Calculated properties

compound  symmetry  system  theory  remark  result
protonolysis reaction RhF6 + (CH3)3CNH2 → Rh((CH3)3CNH)F5 + HF in the gas phase  -  -  ωB97M-V//ωB97X-D3(BJ)  -  Eckart tunneling correction factor for the highest transition state at 100 °C 1; Eckart tunneling correction factor for the highest transition state at 200 °C 1; Eckart tunneling correction factor for the highest transition state at 300 °C 1; Eckart tunneling correction factor for the highest transition state at 400 °C 1
gaseous MgCl(NHtBu)  -  name: (tert-butylamido)chloromagnesium  G0W0@ωB97X-D3(BJ)//ωB97X-D3(BJ)  -  binding energy of the occupied level numbered 1 from the HOMO, degenerate sets counted once 8.3 eV
α-cristobalite SiO2(101) with 4.9 single silanols per nm²  -  reaction O-GeH3* + H2O → O-GeH2(OH)* + H2 (co-reactant's ligand exchange; following O-H* + Ge2H6 → O-GeH3* + GeH4; the grafted Ge is bonded to one O of the surface; GeH3 = germyl), 1.63 nm² cell  transition-state theory on HSE06-D3(BJ)//r2SCAN+rVV10 with a ωB97M-V cluster correction  r2SCAN+rVV10 missed its lab check on barriers  base-10 logarithm of the forward reaction rate constant (s⁻¹) from the adsorbed complex at 300 °C -6.8; base-10 logarithm of the forward reaction rate constant (s⁻¹) from the adsorbed complex at 400 °C -4.4
hydroxylated monoclinic HfO2(-111), with 2.3 terminal OH and 2.3 bridging OH per nm²  -  surface Hf atom (bonded to 6 O, and to O of the adsorbate; 1.5 Å below the adsorbate-free surface's top heavy atom) beside the adsorbed product of the step O-HfBr3* + H2O → O-HfBr2(OH)* + HBr (earlier: HfBr4 binds at O-H and loses Br as HBr), coverage 0.76 per nm²  HSE06 ΔSCF on r2SCAN+rVV10 geometries  its lab check passed, but had no case like this; its calibration, in a metal, may not carry over; the product may have lower forms; less sure for a transition metal in a compound  Hf 4f7/2 binding energy (referenced to the vacuum level of the adsorbate-free surface, calibrated to one measured line) 21.49 eV
reaction Ru(Me-amd)2(CO)2* → Ru(CH3NC(CH3)NCH2)(Me-amd)(CO)2* + H* on Ru(10-15) precovered with 1.8 Me-amd per nm²  -  1.69 nm² cell, Me-amd: N,N'-dimethylacetamidinate  harmonic transition-state theory on RPBE//rev-vdW-DF2  may be too fast, as any rise to the separated fragments isn't counted; the reactant is unbound in this method, so this means little  log10 of the forward rate constant in s⁻¹ at 200 °C 6.6; log10 of the forward rate constant in s⁻¹ at 300 °C 7.8; log10 of the forward rate constant in s⁻¹ at 400 °C 8.6
unpassivated Co(0001) surface  -  reaction Ti(NMe2)3* → Ti(NMe2)2* + NMe2* (further dissociation; following Ti(NMe2)4 → Ti(NMe2)3* + NMe2*; the grafted Ti is bonded to three Co of the surface), 0.84 nm² surface cell  transition-state theory on rev-vdW-DF2//r2SCAN+rVV10  not checked against measurements  decadic logarithm of the kinetic constant for passing over the barrier, k in s⁻¹, at 100 °C -4.3; decadic logarithm of the kinetic constant for passing over the barrier, k in s⁻¹, at 200 °C -0.8; decadic logarithm of the kinetic constant for passing over the barrier, k in s⁻¹, at 300 °C 1.5; decadic logarithm of the kinetic constant for passing over the barrier, k in s⁻¹, at 400 °C 3.1
initially bare β-Si3N4(10-10), then modified (2 N replaced by 3 O: 0.8 per nm²)  -  recoil ejection of Si from the surface, kick along the outward normal to the Si atom, which has 3 Si-N and 1 Si-O bonds to the surface and lies 2.20 Å below the highest atom, 1.32 nm² cell at 0 K, one trajectory after a recoil of 22.26 eV  r2SCAN molecular dynamics  -  atomic-sphere magnetic moment of the Si at t = 39.12 fs 0.21 μ_B; atomic-sphere magnetic moment of the Si at t = 49.34 fs 0.32 μ_B; atomic-sphere magnetic moment of the Si at t = 59.2 fs 0.39 μ_B; atomic-sphere magnetic moment of the Si at t = 74.84 fs 0.49 μ_B; atomic-sphere magnetic moment of the Si at t = 89.36 fs 0.51 μ_B; atomic-sphere magnetic moment of the Si at t = 107.17 fs 0.53 μ_B
initially clean Si(100)-p(2×2) with buckled dimers after adsorption of 5.1 HCl molecules per nm²  -  removal of one surface atom as SiCl2(g), 1.18 nm² surface cell  rev-vdW-DF2//r2SCAN+rVV10  not checked against measurements; a rebuilt layer, which a real surface needn't reach; an upper bound  lowest removal energy found among the sites, with any ligands supplied by the surface 1.84 eV
wurtzite GaN  P63mc  Cr on Ga's site, charge -1, spin 2, about C3v symmetry, nucleus: Ga with 4 N at 1.91 to 1.96 Å, 3.19 Å from the atom with the most spin, mean of 3 alike  HSE06  the isotropic part lacks core polarization  gallium-69 hyperfine parameter along the principal axis of weakest coupling 6.38 MHz; middle principal value of A(⁶⁹Ga) by magnitude 6.55 MHz; gallium-69 hyperfine parameter along the principal axis of strongest coupling 8.34 MHz
gaseous CrO2(OEt)2  -  name: diethoxodioxochromium  PBE0-D3(BJ)//ωB97X-D3(BJ)  not checked against measurements; the double hybrid and the other functionals disagree; the ion is at best metastable  adiabatic ionisation potential (AIP) 9.61 eV
the reaction NiCp(NO)* + H* → Ni(NO)* + CpH* on Ni-terminated δ-Ni2Si(100) (axes b < a < c) precovered with 7.6 H per nm²  -  1.05 nm² cell  harmonic transition-state theory on RPBE//rev-vdW-DF2  the layer rearranges into a higher form than its reference, and a lower one may exist; the surface itself rearranges; the barrier may be too low, as DFT didn't follow the whole path; DFT didn't follow the whole path; may be too fast, as any rise to the separated fragments isn't counted  log10 of the forward rate constant in site⁻¹ s⁻¹ at 200 °C and unit coverages 2.1; log10 of the forward rate constant in site⁻¹ s⁻¹ at 300 °C and unit coverages 3.9; log10 of the forward rate constant in site⁻¹ s⁻¹ at 400 °C and unit coverages 5.2
clean m-ZrO2(-111)  -  C atom (bonded to 4 F) of intact adsorbed CF4, at a coverage of 0.75/nm²  r2SCAN on r2SCAN+rVV10 geometries  -  ground-state q_Bader(C) 2.62 e